Simulation summary

Q: What does r2SCAN+rVV10 give for amorphous Hf90Ba10 oxide (remark: a learned potential made the glass)?
A: The density is 8.836 g/cm³, the elastic modulus (E) is 126.971 GPa, the mean number of nearest neighbours around a cation is 6.449, the average bond length is 2.194 Å and the formation energy is -3.695 eV per atom.

Task: estimate the r2SCAN+rVV10 result for amorphous As32Te42Se26 (remark: a learned potential made the glass).
Answer: density 5.09 g/cm³